Formula	Space group	System	Functional	Remark	Result
orthorhombic Si2 Ti1	Fddd, orthorhombic	Ti excess of 0.2 at.%, cell axes labeled in order of increasing length	PBEsol + dilute-defect thermodynamics	the same calculation in r2SCAN missed its lab check on diffusion in compounds	effective Arrhenius activation energy at 300 °C for vacancy-mechanism diffusion along [010] via V_Si, vacancy formation included 2.38 eV; effective Arrhenius activation energy at 300 °C for vacancy-mechanism diffusion along [010] via V_Ti, vacancy formation included 8.05 eV; effective activation energy for diffusion via Si interstitials along the b axis at 300 °C (formation + migration) 3.67 eV; effective activation energy for diffusion via Ti interstitials along the b axis at 300 °C (formation + migration) 3.44 eV
NH on Ru(0001)	-	-	rev-vdW-DF2	-	Bader charge on the adsorbate (net) -0.64 e; Δφ on adsorption at 1.02 nm² per adsorbate -0.31 eV; harmonic ν_max of the adsorbate 3351 1/cm
gas-phase dissociative electron attachment e⁻ + SnMeEt → SnMe⁻ + C2H5	-	-	ωB97M-V//ωB97X-D3(BJ)	not checked against measurements	thermodynamic energy threshold E_thr at 0 K 1.33 eV
an isolated pair of neutral Sn and Pb atoms	-	lowest electronic state found, classical scattering by the repulsive part of the potential, Sn striking Pb at rest, by laboratory energy	scalar-relativistic r²SCAN	not checked against measurements	stopping cross section due to elastic nuclear collisions at 157 eV 428 eV Å²; stopping cross section due to elastic nuclear collisions at 472 eV 857 eV Å²; stopping cross section due to elastic nuclear collisions at 1573 eV 1670 eV Å²; stopping cross section due to elastic nuclear collisions at 4719 eV 2800 eV Å²
Pca2₁ ZrO2 with 6.25% Ce on the cation sites	-	-2% biaxially strained (111) film, disorder represented by a single Zr30Ce2O64 SQS, concerted polarization flip along the tetragonal pathway	r²SCAN+rVV10	-	average displacement of the anions with respect to the cations 0.586 Å; path-averaged dynamical charge of the anion -1.97 e
tetragonal Al2 Cu1	I4/mcm, tetragonal	neutral aluminum-site vacancy	RPBE on r²SCAN geometries	not checked against measurements	defect formation energy with the Al chemical potential set to bulk Al 1.30 eV
amorphous In-Ga-Zn oxide (In:Ga:Zn = 2:1:1)	-	O atom (bonded to 2 In, 1 Ga and 1 Zn; 2.53 Å from the defect) at an O vacancy (charge 0; the missing O was bonded to 3 In and 1 Ga; nearest metals In at 1.5 Å, In at 1.9 Å, Ga at 2.4 Å, In at 2.8 Å and Zn at 3.2 Å)	HSE06 on r²SCAN geometries	such values missed their lab check; a learned potential made the glass; includes a lasting rearrangement of the glass	oxygen-17 quadrupolar coupling C_Q -2.98 MHz
zinc blende Si0.5Ge0.5	F-43m, cubic	oxygen-hydrogen pair (O_i–H_i), an ordered alloy, charge +1, C1 symmetry, local vibrational mode: the 3rd highest of 5 found about its light atoms	DFT-r2SCAN	further local modes may be missing	Δω_harm (H→D at the defect) -31.3 1/cm; harmonic frequency ratio r = ω(H)/ω(D) for deuterium substitution of the defect's hydrogen 1.043; isotopic shift in harmonic frequency when the defect's ¹⁶O is replaced by ¹⁸O -30.9 1/cm; ²⁸Si→³⁰Si isotope shift of the harmonic frequency for one Si atom 1.72 Å from the defect's O -5.9 1/cm
O vacancy binding two H atoms in amorphous In-Ga-Zn-O (In:Ga:Zn = 1:1:2)	-	-	HSE06 (relaxed in HSE06)	a learned potential made the glass; not checked against measurements; in r2SCAN it would probably ionise first at some sites	standard deviation of the minimum single-jump activation energy across sites (H hopping among metals, charge 0) 0.39 eV; std. dev. over sites of the lowest activation energy Ea for forming H2 from two metal–hydrogen bonds in one step (charge 0) 0.36 eV; standard deviation over sites of the lowest single-jump migration barrier (two metal–H to one metal–H plus OH, charge 0) 0.45 eV
α-cristobalite SiO2(101) surface with 4.9 single silanol groups per nm²	-	O atom (in C10H18HfNO; bonded to C and Hf; accepting an H bond from O) of the adsorbed product of the step O-Hf(C5H5)(NMe2)2* + iPrOH → O-Hf(C5H5)(NMe2)(OiPr)* + HNMe2 (earlier: HfCp(NMe2)3 binds at O-H and loses NMe2 as HNMe2), surface coverage 0.61 nm⁻²	PBEsol ΔSCF on r²SCAN+rVV10 geometries	not checked against measurements; the product may have lower forms	core-level O 1s binding-energy shift (relative to O bonded to H and C in gaseous iPrOH) -1.56 eV
zinc blende GaSb	F-43m, cubic	sulfur atom occupying an antimony lattice site, Δμi = 0 for all elements, relative to the elemental phases	DFT-HSE06	an unsure finite-size correction; not checked against measurements	defect formation enthalpy with the Fermi energy at midgap 0.09 eV; lowest-formation-energy charge state at midgap 1 e; defect formation energy of the +1 charge state for EF at the valence band edge -0.34 eV
c-Si	-	iridium substitutional, lowest-energy configuration for each charge state	DD-r²SCAN	the spin is unsure	relaxation volume for q = -1, EF at the VBM -3.9 Å^3; defect relaxation volume in charge state -1 at EF = E_CBM -1.2 Å^3; minimum dE_f/dε over defect orientations for biaxial tensile strain in the (001) plane, q = -1, EF at the VBM -49 meV/%; upper bound over defect orientations of the formation energy change per unit tensile biaxial strain in the (001) plane, charge -1, Fermi level at VBM 71 meV/%; strain sensitivity of the defect formation energy under [110] uniaxial tensile stress, signed minimum over orientations (q = -1, Fermi level at VBM) -107 meV/%; upper limit over orientations of the formation energy vs. tensile strain slope, uniaxial stress along [110], charge -1, Fermi energy at the valence band edge 61 meV/%